DFT results

Task: estimate the scalar-relativistic Hartree-Fock result for an isolated pair of neutral In and Pb atoms (lowest electronic state found, head-on collision, by centre-of-mass energy) (remark: not checked against measurements).
Answer: r_min(E = 300 eV) 1.039 Å, r_min(E = 1000 eV) 0.775 Å and r_min(E = 3000 eV) 0.569 Å

Q: What does scalar-relativistic PBE0 give for a neutral Ru atom interacting with a neutral Bi atom in vacuum (lowest-lying state found, central collision (b = 0), energy in the centre-of-mass frame) (remark: not checked against measurements)?
A: The r_min(E = 300 eV) is 1.008 Å, the r_min(E = 1000 eV) is 0.755 Å and the r_min(E = 3000 eV) is 0.553 Å.

Task: estimate the scalar-relativistic CCSD(T) result for a neutral B atom interacting with a neutral Al atom in vacuum (lowest-lying state found, central collision (b = 0), energy in the centre-of-mass frame) (remark: not checked against measurements).
Answer: r_min(E = 1000 eV) 0.259 Å and r_min(E = 3000 eV) 0.1388 Å

Q: What does scalar-relativistic Hartree-Fock give for a neutral Sb atom interacting with a neutral Pb atom in vacuum (lowest-lying state found, central collision (b = 0), energy in the centre-of-mass frame) (remark: not checked against measurements; lacks spin-orbit coupling, which matters here)?
A: The r_min(E = 1 eV) is 2.322 Å, the r_min(E = 3 eV) is 2.137 Å, the r_min(E = 10 eV) is 1.868 Å, the r_min(E = 30 eV) is 1.600 Å and the r_min(E = 100 eV) is 1.304 Å.

Task: estimate the scalar-relativistic MP2 result for a neutral Ne atom interacting with a neutral Cs atom in vacuum (lowest-lying state found, central collision (b = 0), energy in the centre-of-mass frame) (remark: not checked against measurements; the basis may hold a barely bound electron too tightly).
Answer: r_min(E = 3000 eV) 0.3392 Å

Q: What does scalar-relativistic CCSD(T) give for a neutral F atom interacting with a neutral La atom in vacuum (lowest-lying state found, central collision (b = 0), energy in the centre-of-mass frame) (remark: not checked against measurements)?
A: The r_min(E = 1000 eV) is 0.4922 Å.

Q: What does scalar-relativistic ωB97M-V give for a neutral F atom interacting with a neutral Re atom in vacuum (lowest-lying state found, central collision (b = 0), energy in the centre-of-mass frame) (remark: not checked against measurements; lacks spin-orbit coupling, which matters here)?
A: The r_min(E = 1 eV) is 1.451 Å, the r_min(E = 3 eV) is 1.404 Å, the r_min(E = 10 eV) is 1.278 Å, the r_min(E = 30 eV) is 1.111 Å and the r_min(E = 100 eV) is 0.893 Å.

Q: What does scalar-relativistic LDA give for a neutral Zn atom interacting with a neutral Ge atom in vacuum (lowest-lying state found, central collision (b = 0), energy in the centre-of-mass frame) (remark: not checked against measurements)?
A: The r_min(E = 1 eV) is 1.796 Å, the r_min(E = 3 eV) is 1.677 Å, the r_min(E = 10 eV) is 1.475 Å, the r_min(E = 30 eV) is 1.249 Å, the r_min(E = 100 eV) is 1.000 Å and the r_min(E = 300 eV) is 0.792 Å.

Task: estimate the scalar-relativistic CCSD(T) result for a neutral K atom interacting with a neutral Pt atom in vacuum (lowest-lying state found, central collision (b = 0), energy in the centre-of-mass frame) (remark: not checked against measurements; lacks spin-orbit coupling, which matters here).
Answer: r_min(E = 1 eV) 1.848 Å, r_min(E = 3 eV) 1.740 Å, r_min(E = 10 eV) 1.555 Å, r_min(E = 30 eV) 1.341 Å and r_min(E = 100 eV) 1.081 Å

Q: What does scalar-relativistic LDA give for a neutral Pd atom interacting with a neutral Ag atom in vacuum (lowest-lying state found, central collision (b = 0), energy in the centre-of-mass frame) (remark: not checked against measurements)?
A: The r_min(E = 1000 eV) is 0.700 Å and the r_min(E = 3000 eV) is 0.504 Å.

Q: What does scalar-relativistic MP2 give for a neutral As atom interacting with a neutral Ir atom in vacuum (lowest-lying state found, central collision (b = 0), energy in the centre-of-mass frame) (remark: not checked against measurements)?
A: The r_min(E = 1000 eV) is 0.676 Å and the r_min(E = 3000 eV) is 0.501 Å.

Q: What does scalar-relativistic MP2 give for a neutral P atom interacting with a neutral I atom in vacuum (lowest-lying state found, central collision (b = 0), energy in the centre-of-mass frame) (remark: not checked against measurements)?
A: The r_min(E = 1000 eV) is 0.574 Å.

Q: What does scalar-relativistic PBE0 give for a neutral K atom interacting with a neutral Ag atom in vacuum (lowest-lying state found, central collision (b = 0), energy in the centre-of-mass frame) (remark: not checked against measurements)?
A: The r_min(E = 1000 eV) is 0.585 Å and the r_min(E = 3000 eV) is 0.3978 Å.

Q: What does scalar-relativistic CCSD(T) give for a neutral F atom interacting with a neutral Na atom in vacuum (lowest-lying state found, central collision (b = 0), energy in the centre-of-mass frame) (remark: not checked against measurements)?
A: The r_min(E = 1 eV) is 1.344 Å, the r_min(E = 3 eV) is 1.292 Å, the r_min(E = 10 eV) is 1.171 Å, the r_min(E = 30 eV) is 0.980 Å, the r_min(E = 100 eV) is 0.673 Å and the r_min(E = 300 eV) is 0.4781 Å.

Task: estimate the scalar-relativistic r²SCAN result for a neutral Pd atom interacting with a neutral Ir atom in vacuum (lowest-lying state found, central collision (b = 0), energy in the centre-of-mass frame) (remark: not checked against measurements; lacks spin-orbit coupling, which matters here).
Answer: r_min(E = 1 eV) 1.861 Å, r_min(E = 3 eV) 1.784 Å, r_min(E = 10 eV) 1.631 Å, r_min(E = 30 eV) 1.437 Å and r_min(E = 100 eV) 1.193 Å

Task: estimate the scalar-relativistic Hartree-Fock result for an isolated pair of neutral Al and Te atoms (lowest electronic state found, head-on collision, by centre-of-mass energy) (remark: not checked against measurements).
Answer: r_min(E = 1 eV) 1.915 Å, r_min(E = 3 eV) 1.816 Å, r_min(E = 10 eV) 1.618 Å, r_min(E = 30 eV) 1.356 Å, r_min(E = 100 eV) 1.038 Å and r_min(E = 300 eV) 0.793 Å

Task: estimate the scalar-relativistic r²SCAN result for a neutral Fe atom interacting with a neutral Co atom in vacuum (lowest-lying state found, central collision (b = 0), energy in the centre-of-mass frame) (remark: not checked against measurements).
Answer: r_min(E = 1000 eV) 0.517 Å and r_min(E = 3000 eV) 0.3647 Å

Task: estimate the scalar-relativistic r²SCAN result for a neutral Ca atom interacting with a neutral In atom in vacuum (lowest-lying state found, central collision (b = 0), energy in the centre-of-mass frame) (remark: not checked against measurements).
Answer: r_min(E = 1 eV) 2.260 Å, r_min(E = 3 eV) 2.054 Å, r_min(E = 10 eV) 1.742 Å, r_min(E = 30 eV) 1.434 Å, r_min(E = 100 eV) 1.106 Å and r_min(E = 300 eV) 0.835 Å

Task: estimate the scalar-relativistic r²SCAN result for an isolated pair of neutral Ti and I atoms (lowest electronic state found, head-on collision, by centre-of-mass energy) (remark: not checked against measurements).
Answer: r_min(E = 300 eV) 0.871 Å, r_min(E = 1000 eV) 0.613 Å and r_min(E = 3000 eV) 0.4278 Å

Task: estimate the scalar-relativistic ωB97M-V result for an isolated pair of neutral H and W atoms (lowest electronic state found, head-on collision, by centre-of-mass energy) (remark: not checked against measurements).
Answer: r_min(E = 300 eV) 0.3686 Å, r_min(E = 1000 eV) 0.2223 Å and r_min(E = 3000 eV) 0.1287 Å

Task: estimate the scalar-relativistic ωB97M-V result for a neutral Rb atom interacting with a neutral Bi atom in vacuum (lowest-lying state found, central collision (b = 0), energy in the centre-of-mass frame) (remark: not checked against measurements; lacks spin-orbit coupling, which matters here).
Answer: r_min(E = 1 eV) 2.496 Å, r_min(E = 3 eV) 2.246 Å, r_min(E = 10 eV) 1.915 Å, r_min(E = 30 eV) 1.606 Å and r_min(E = 100 eV) 1.271 Å

Task: estimate the scalar-relativistic r²SCAN result for a neutral Zn atom interacting with a neutral Pb atom in vacuum (lowest-lying state found, central collision (b = 0), energy in the centre-of-mass frame) (remark: not checked against measurements).
Answer: r_min(E = 300 eV) 0.920 Å, r_min(E = 1000 eV) 0.678 Å and r_min(E = 3000 eV) 0.4996 Å

Q: What does scalar-relativistic LDA give for a neutral N atom interacting with a neutral Re atom in vacuum (lowest-lying state found, central collision (b = 0), energy in the centre-of-mass frame) (remark: not checked against measurements; lacks spin-orbit coupling, which matters here)?
A: The r_min(E = 1 eV) is 1.264 Å, the r_min(E = 3 eV) is 1.236 Å, the r_min(E = 10 eV) is 1.161 Å, the r_min(E = 30 eV) is 1.033 Å and the r_min(E = 100 eV) is 0.846 Å.

Q: What does scalar-relativistic ωB97M-V give for an isolated pair of neutral Nb and Rh atoms (lowest electronic state found, head-on collision, by centre-of-mass energy) (remark: not checked against measurements)?
A: The r_min(E = 1 eV) is 1.658 Å, the r_min(E = 3 eV) is 1.609 Å, the r_min(E = 10 eV) is 1.496 Å, the r_min(E = 30 eV) is 1.335 Å, the r_min(E = 100 eV) is 1.116 Å and the r_min(E = 300 eV) is 0.905 Å.